Formula, Symmetry, Case, Theory, Remark, Result
MgSc2TaN4, P2/m, "neutral N vacancy (next to 2 Mg, 3 Sc and 1 Ta), 32-atom cell", HISS, -, density of states within about 0.4 eV of the Fermi level 0.157 states/eV per atom
Ir1 Si1 Ta1, #62, "Pb on the Ta site, 1 in 8", r2SCAN, -, density of states within about 0.4 eV of the Fermi level 0.352 states/eV per atom
Nb1 Sn5, #51, "neutral interstitial O, 24-atom cell", PBEsol, -, density of states within about 0.4 eV of the Fermi level 0.462 states/eV per atom
WMo2VTe8, Pmm2, "neutral V-on-Te antisite (site 2 of 4), 24-atom cell", TASK, doubtful, density of states within about 0.4 eV of the Fermi level 0.282 states/eV per atom; spin polarisation near the Fermi level -7.42 %; net spin moment of the cell 2.537 μB; largest spin moment on one atom 2.270 μB
Ir1 N2 Sr2, #139, "neutral Sr vacancy, 25-atom cell", r2SCAN, -, density of states within about 0.4 eV of the Fermi level 0.525 states/eV per atom
FePt2Zn, P4/mmm, "Au substituting for Fe, 1 in 8", PBEsol, -, density of states within about 0.4 eV of the Fermi level 0.532 states/eV per atom; spin polarisation near the Fermi level -43.96 %; net spin moment of the cell 24.76 μB; largest spin moment on one atom 3.091 μB
Hf1 P2 Sb2 Zr3, #156, "neutral Hf-on-Sb antisite (next to 3 Hf and 3 Zr), 32-atom cell", r2SCAN, -, density of states within about 0.4 eV of the Fermi level 0.463 states/eV per atom
CeCuOS, P4/nmm, -, rev-vdW-DF2+SOC, -, "density of states within about 0.4 eV of the Fermi level 1.431 states/eV per atom; largest spin moment on one atom 0.835 μB; largest orbital moment on one atom, in size 0.756 μB"